Simulation summary

| Crystal | Symmetry | System | Method | Result |
|---|---|---|---|---|
| WFePt2 | P4/mmm | (110) surface plane, 5.8 Å thick film | r²SCAN+rVV10 | WF 4.93 eV |
| K2MnI6 | Fm-3m | - | N12 | maximum atom-resolved spin moment 2.941 μ_B |